Simulation summary

| crystal | symmetry | method | remark | E_form [eV/atom] |
|---|---|---|---|---|
| Zn4SiIBr3 | P-43m | PBE | doubtful: it includes the strain energy of another functional's geometry | -0.06 |